PtCo2Ti3GeSi2 (Amm2, orthorhombic)
functional: GGA-PBE
D(E) averaged from about 0.4 eV below to about 0.4 eV above EF: 0.781 states/eV per atom
ΔE_mix vs. P31m Ti3Co3GeSi2 and P31m Ti3Pt3GeSi2: -1.442 meV atom⁻¹

Sn2Ge3Si3 (Pm, monoclinic)
functional: DFT-LDA
D(E) averaged from about 0.4 eV below to about 0.4 eV above EF: 0.105 states/eV per atom

HfTiN2 (P-3m1), C substituting for N, 12.5% C
functional: optB88-vdW
D(E) averaged from about 0.4 eV below to about 0.4 eV above EF: 0.340 states/eV per atom

zirconium tantalum carbide (ZrTa4C5) (C2/m, monoclinic)
functional: GGA-PBEsol
D(E) averaged from about 0.4 eV below to about 0.4 eV above EF: 0.291 states/eV per atom

Pt3TiSSe7 (Pm, monoclinic), tellurium atom occupying a selenium lattice site (site 2 of 7), 1 in every 14 substituted
functional: r²SCAN+D3(BJ)
D(E) averaged from about 0.4 eV below to about 0.4 eV above EF: 0.148 states/eV per atom

cobalt nickel silicide (Co2NiSi6) (P-3m1, trigonal), arsenic atom occupying a silicon lattice site (next to 1 Co and 3 Ni), doped with 16.7% arsenic
functional: GGA-PBEsol
D(E) averaged from about 0.4 eV below to about 0.4 eV above EF: 0.280 states/eV per atom

NbWS2Se2 (P3m1, trigonal), chromium atom occupying a niobium lattice site, 1 in every 4 substituted
functional: DFT-LDA
D(E) averaged from about 0.4 eV below to about 0.4 eV above EF: 0.361 states/eV per atom
total spin moment per cell: 0.011 μ_B
highest spin moment of any atom: 0.008 μ_B

δ-MoN (P6_3mc, hexagonal), neutral oxygen interstitial, supercell size: 32 atoms
functional: GGA-PBEsol
D(E) averaged from about 0.4 eV below to about 0.4 eV above EF: 0.422 states/eV per atom

hcp Al (P63/mmc), (10-10) surface, 4.9 Å film
functional: PW91
D(E) averaged from about 0.4 eV below to about 0.4 eV above EF: 0.487 states/eV per atom

strontium chromium nitride (Sr3CrN3) (P6_3/m, hexagonal)
functional: GGA-PBEsol
D(E) averaged from about 0.4 eV below to about 0.4 eV above EF: 0.348 states/eV per atom

TiVP2Te6 (C2), Se substituting for P, 16.7% Se
functional: DFT-LDA
D(E) averaged from about 0.4 eV below to about 0.4 eV above EF: 0.662 states/eV per atom
spin polarization near the Fermi level: 29.18 %
total spin moment per cell: 5.509 μ_B
highest spin moment of any atom: 1.777 μ_B

tantalum silicide (TaSi2) (Fddd, orthorhombic)
functional: GGA-PBEsol
D(E) averaged from about 0.4 eV below to about 0.4 eV above EF: 0.300 states/eV per atom